First-principles data

With PET-OMAD-S (machine-learned potential), we obtain for a neutral niobium vacancy in tetragonal PtMo2Nb in P4_2/mmc (32-atom supercell, referenced to the pure elements) a formation energy E_f of 2.43 eV.
Calculations on a neutral arsenic vacancy (site 1 of 3) in monoclinic AlIn5As3Sb3 in Pm (24-atom supercell, referenced to the pure elements) with r²SCAN+D3(BJ)-ATM yield a formation energy E_f of 2.46 eV.
Calculations on neutral antisite indium on the zirconium sublattice (14-fold site) in hexagonal In2MnZr6 in P-62m (27-atom supercell, referenced to the pure elements) with DFT-r2SCAN yield a formation energy E_f of 0.00 eV.
Calculations on a neutral Ta-on-Co antisite (site 1 of 4) in TaNb2MoCo12 in I4mm (32-atom cell, from the pure elements) with DFT (LDA) (remark: doubtful: it includes the strain energy of another functional's geometry) yield a formation energy E_f of 0.76 eV.
With r²SCAN+D3(BJ), we obtain for a neutral gallium vacancy (site 1 of 3) in tetragonal AlGa2N3 in P-4m2 (48-atom supercell, referenced to the pure elements) (remark: doubtful: the cell, or its vacuum, may be too small for this result) a formation energy E_f of 7.37 eV.
With PET-MAD-S 1.6 (machine-learned potential), we obtain for a neutral La-on-Al antisite (next to 12 Al, 1 La and 1 Rh) in LaRhAl11 in P-1 (26-atom cell, from the pure elements) a formation energy E_f of 0.34 eV.
With r²SCAN+SOC, we obtain for neutral antisite titanium on the antimony sublattice in hexagonal Ga3Ti7Hf3Sb3 in P-62m (32-atom supercell, referenced to the pure elements) (remark: doubtful: it includes the strain energy of another functional's geometry) a formation energy E_f of 1.95 eV.
Calculations on a neutral cesium vacancy in monoclinic HfAg2RbCsSe4 in P2 (36-atom supercell, referenced to the pure elements) with r²SCAN+D3(BJ) yield a formation energy E_f of 3.69 eV.
With DFT-r2SCAN, we obtain for a neutral O interstitial in ScZr2ZnN in P4/mmm (30-atom cell, from the pure elements) a formation energy E_f of -4.38 eV.
Calculations on a neutral Zn vacancy in Cd2HgZnTe4 in Pmm2 (32-atom cell, from the pure elements) with r²SCAN+SOC (remark: doubtful: it includes the strain energy of another functional's geometry) yield a formation energy E_f of 2.12 eV.
With DFT-PBEsol, we obtain for a neutral tellurium vacancy in cubic Ti3Te in Pm-3n (supercell size: 32 atoms, chemical potential limit: Ti-rich) a formation energy E_f of 3.07 eV.
With PET-OMat-S (machine-learned potential), we obtain for a neutral scandium vacancy (site 2 of 2) in rhombohedral NbSc2LiO6 in R3 (40-atom supercell, referenced to the pure elements) a formation energy E_f of 12.84 eV.
Calculations on a neutral gallium vacancy (6-fold site) in rhombohedral ordered Mg0.5Zn0.5Ga2O4 in R3m (56-atom supercell, referenced to the pure elements) with PET-OMat-S (machine-learned potential) yield a formation energy E_f of 8.34 eV.
Calculations on neutral antisite germanium on the tin sublattice (next to 3 Ge and 1 Sn) in monoclinic ordered Sn0.5Ge0.5 in Cm (supercell size: 36 atoms, chemical potential limit: Ge-rich) with DFT (LDA) yield a formation energy E_f of 0.20 eV.
With DFT (LDA), we obtain for a neutral magnesium vacancy in rhombohedral Y2MgGeO6 in R-3 (40-atom supercell, referenced to the pure elements) (remark: doubtful: it includes the strain energy of another functional's geometry) a formation energy E_f of 8.99 eV.
With PBEsol+D3(BJ), we obtain for a neutral gallium vacancy (site 2 of 2) in rhombohedral Ga6InP7 in R3 (28-atom supercell, referenced to the pure elements) (remark: doubtful: it includes the strain energy of another functional's geometry) a formation energy E_f of 4.73 eV.
With mBEEF, we obtain for neutral antisite chromium on the vanadium sublattice (next to 4 Cr, 1 Mn and 9 V) in tetragonal MnCrV4 in P4/mmm (24-atom supercell, referenced to the pure elements) (remark: doubtful: it includes the strain energy of another functional's geometry) a formation energy E_f of 0.33 eV.
Calculations on neutral antisite aluminum on the zinc sublattice in tetragonal AlZnBa4 in P4/mmm (24-atom supercell, referenced to the pure elements) with MACE-MPA-0 (machine-learned potential) yield a formation energy E_f of 0.17 eV.
With DFT-HSE06, we obtain for neutral antisite copper on the aluminum sublattice in hexagonal AlCuZr in P-6m2 (36-atom supercell, referenced to the pure elements) (remark: doubtful: it includes the strain energy of another functional's geometry) a formation energy E_f of 1.53 eV.
With MACE-MPA-0 (machine-learned potential), we obtain for neutral hydrogen at an interstitial site in rhombohedral BiYbBa2O6 in R-3 (30-atom supercell, referenced to the pure elements) a formation energy E_f of -1.99 eV.
Calculations on a neutral selenium vacancy (site 5 of 5) in trigonal ordered Sn0.8Ge0.2Se2 in P-3m1 (45-atom supercell, referenced to the pure elements) with MACE-MPA-0+D3(BJ) (machine-learned potential) yield a formation energy E_f of 1.33 eV.
Calculations on a neutral S vacancy (5-fold site) in Ba6ZrS8 in Fm-3m (30-atom cell, from the pure elements) with DFT-PBEsol yield a formation energy E_f of 4.28 eV.
Calculations on a neutral arsenic vacancy in tetragonal Pd5VAs in P4/mmm (28-atom supercell, referenced to the pure elements) with DFT-HSE06 (remark: doubtful: it includes the strain energy of another functional's geometry) yield a formation energy E_f of 2.75 eV.
With MACE-MPA-0 (machine-learned potential), we obtain for a neutral palladium vacancy in cubic InPdTi6 in Pm-3 (32-atom supercell, referenced to the pure elements) a formation energy E_f of 3.89 eV.
Calculations on neutral antisite cobalt on the manganese sublattice in tetragonal Al2CoIr2MnTi2 in P-4m2 (32-atom supercell, referenced to the pure elements) with DFT-PBEsol yield a formation energy E_f of -0.44 eV.
Calculations on a neutral Se-on-S antisite (site 1 of 4) in WMo3S4Se2Te2 in P3m1 (36-atom cell, from the pure elements) with rev-vdW-DF2 yield a formation energy E_f of 0.51 eV.
Calculations on a neutral strontium vacancy in tetragonal Sn2Ag6Sr in P4/mmm (36-atom supercell, referenced to the pure elements) with r²SCAN+SOC (remark: doubtful: it includes the strain energy of another functional's geometry) yield a formation energy E_f of 3.39 eV.
Calculations on a neutral O vacancy (site 2 of 6) in angelellite (Fe4As2O11) in P-1 (34-atom cell, from the pure elements) with DFT-PBEsol (remark: not the ground state) yield a formation energy E_f of 2.01 eV.
With DFT-HSE06, we obtain for a neutral carbon vacancy (next to 3 Mo and 3 Ta) in trigonal ordered TaW0.5Mo0.5C2 in P3m1 (32-atom supercell, referenced to the pure elements) (remark: doubtful: it includes the strain energy of another functional's geometry) a formation energy E_f of 1.29 eV.
With DFT-r2SCAN, we obtain for a neutral Co-on-Rh antisite (site 2 of 2) in Rh2CoAl4 in P4/mmm (28-atom cell, from the pure elements) a formation energy E_f of 1.33 eV.
Calculations on a neutral rhodium vacancy in tetragonal Pt2Rh in I4/mmm (supercell size: 27 atoms, chemical potential limit: Pt-rich) with DFT-r2SCAN yield a formation energy E_f of 0.61 eV.
With DFT-r2SCAN, we obtain for neutral fluorine at an interstitial site in tetragonal CdBeSe2 in P-4m2 (32-atom supercell, referenced to the pure elements) a formation energy E_f of -2.14 eV.